Simulation summary

Within DFT-r2SCAN, Sn-substituted GaAs (F-43m, 3.12% Sn occupancy on the As site, 6.9×10²⁰ cm⁻³) (periodic dopant array, charge state q = 0, cell fixed to the undoped r2SCAN lattice, local symmetry -43m) (remark: not checked against measurements) is found to have a mean nearest-neighbor distance of Sn of 2.552 Å, a displacement of Sn from the lattice site of 0.00 Å and a mean nearest-neighbor distance of the replaced atom in the undoped host of 2.454 Å.